Calculated properties

Compound & Space group & Case & Functional & Remark & Result \\
\hline
Sr-Ta-Ir-Al compound SrTaIr2Al & I-4m2 & with the lattice vectors of SrHfIr2Al & r2SCAN meta-GGA & - & ⟨dNN⟩ 2.734 Å; average distance from the Ta site to its 4 nearest neighbors 2.587 Å \\
ordered Ta0.25Nb0.75VAl & Pmm2 & - & DFT (PBEsol) & - & atomic volume 15.2 Å³/atom \\
AgZrPO5 & C2/c & - & SevenNet-l3i5 (machine-learned potential) & - & incompressibility 89 GPa \\
ordered SrTa0.5Nb0.5F7 & Pm & (001) in-plane biaxial strain of -0.75% & DFT (PBEsol) & - & ΔE vs. the undeformed cell 0.424 meV per atom; average in-plane stress (σxx + σyy)/2 (tensile > 0) -0.690 GPa \\
Be2Cd3STe4 & Imm2 & external pressure of 2 GPa & DFT (PBEsol) & - & atomic volume 25.7 Å³/atom \\
YFe2Ga2C & P4/mmm & - & DFT-LDA & - & density of states N(E) averaged over approximately EF ± 0.2 eV 0.651 states/eV per atom; GH 120.9 GPa; VRH-averaged elastic modulus E 297.8 GPa; C11 391.2 GPa; C12 115.8 GPa; C13 99.35 GPa \\
CaPdF6 (calcium palladium fluoride) & Fm-3m & - & r²SCAN+SOC & doubtful & effective mass of electrons 1.76 m0 \\
Zn4Hf3SnO12 (zinc hafnium tin oxide) & P-1 & - & DFT (PBEsol) & - & ε∞ (isotropic average) 5.056; mean long-wavelength refractive index 2.249 \\
YCu2Ge2 & I4/mmm & - & HSE06 hybrid DFT & - & density of states N(E) averaged over approximately EF ± 0.2 eV 0.177 states/eV per atom \\
YSH & P6_3/mmc & (11-20) in-plane biaxial strain of -2% & PET-OMat-S (machine-learned potential) & without LO-TO splitting & highest optical phonon frequency at Γ 1226 1/cm \\
Ti2Ge (titanium germanide) & I4/mmm & - & DFT (PBEsol) & - & atomic volume 15.5 Å³/atom \\
La3YC8 (lanthanum yttrium carbide) & Immm & - & MACE-MPA-0 (machine-learned potential) & - & atomic volume 16.4 Å³/atom \\
Ag3SO4F & P-43m & -3% strain along the [110] axis, no transverse cell relaxation & r2SCAN meta-GGA & - & ΔE vs. the undeformed cell 3.596 meV per atom; σ (uniaxial, tension positive) -2.896 GPa \\
ZrSn2Te6 (zirconium tin telluride) & R-3 & - & DFT-LDA & - & atomic volume 30.3 Å³/atom \\
Rh-Ni compound Rh2Ni3 & Immm & (100) in-plane biaxial strain of -0.5% & optB88-vdW & - & net spin moment 0.37 μB per atom \\
ordered Al0.5Ga1.5Se3 & P1 & - & HSE06 hybrid DFT & - & lowest zone-center optical phonon frequency (negative if imaginary) 51.79 1/cm \\
ordered Cs0.5Rb0.5ZnBi & P4mm & - & r2SCAN meta-GGA & - & formation energy per atom -0.34 eV atom⁻¹ \\
ordered Si0.5Ge0.5 & P6_3mc & - & DFT-LDA & - & calculated smallest direct gap 0.609 eV \\
PtSeTe & P-3m1 & -2.25% strain along the [1-100] axis, no transverse cell relaxation & r²SCAN+D3(BJ) & without LO-TO splitting & highest optical phonon frequency at Γ 216 1/cm \\
bcc barium & - & (001) in-plane biaxial strain of +1.5% & HSE06 hybrid DFT & - & density of states N(E) averaged over approximately EF ± 0.2 eV 1.114 states/eV per atom; mean Fermi velocity ⟨vF⟩ 4.055 10⁵ m/s; ΔE vs. the undeformed cell 1.010 meV per atom; average in-plane stress (σxx + σyy)/2 (tensile > 0) 0.153 GPa \\
D019 MoRh3 & - & - & r²SCAN+SOC & - & density of states N(E) averaged over approximately EF ± 0.2 eV 0.793 states/eV per atom \\
CoBiTe (cobalt bismuth telluride) & Pmn2_1 & - & PBEsol+DMFT & - & calculated energy gap 0.00 eV \\
Co-Zn-Pb compound Co2ZnPb & Immm & - & r2SCAN meta-GGA & - & mass per unit volume 11.49 g/cc; ⟨dNN⟩ 2.635 Å; mean nearest-neighbour (NN) distance of lead for a coordination number of 8 2.636 Å \\
Hf-Cu-In compound HfCuIn & P6_3mc & - & DFT-LDA & - & atomic volume 17.5 Å³/atom \\